r2SCAN+rVV10 predicts that BaCdGeS4 in Fdd2 has a computed direct gap Eg^dir of 3.04 eV. Measurements on it find a band gap of 2.58 eV (orthorhombic). r2SCAN meta-GGA gives CrFe3Bi4O12 in #1 a magnetic moment of 0.10 μ_B/atom. r2SCAN+D4 gives a (0001) slab of TaY2C2 in #164 a work function Φ of 4.01 eV. r2SCAN meta-GGA predicts that a (10-11) slab of BeZnSiO4 in #146 has a surface energy of 1.33 J m-2. Meep, on r2SCAN+rVV10 with the gap of HSE06 predicts that ordered AgCu2TaTe0.5Se3.5 in #8 has a wire-grid polarizer extinction ratio at 193 nm of 41.2 dB and an optical transmission through the wire-grid polarizer (WGP) at 193 nm of 26 %. r2SCAN meta-GGA predicts that AgYO2 in #14 has a maximum directional lattice thermal conductivity at room temperature from the Boltzmann transport equation with r2SCAN of 4.35 W m-1 K-1 and a ratio of lattice thermal conductivity to coefficient of linear thermal expansion at room temperature (r2SCAN) of 0.58 MW/m. HSE06 hybrid DFT predicts that alpha-BeH2 in Ibam has a magnetic moment of 0.00 μ_B/atom. r2SCAN meta-GGA predicts that a (001) slab of ordered Cs2Ga0.5Al0.5Bi2 in #62 (remark: perhaps lowered by a distortion) has a surface energy of 0.27 J m-2.